Calculated properties

r2SCAN meta-GGA predicts that Si$_3$Ge (space group P-4m2) in which B replaces 1.04% of the Si atoms (3.8×10²⁰ cm⁻³) (ordered alloy, periodic array of neutral dopants, site beside 4 Si, at the undoped r2SCAN lattice, site symmetry -42m, no spin-orbit coupling) (remark: not checked against measurements; another form is close in energy, and other methods may prefer it) has a scattering potential of the dopant for valence band holes (product of cell volume and r.m.s. matrix element, wave vector change 0.49 Å⁻¹, 0.25 eV from the band edge) of 13 eV Å³.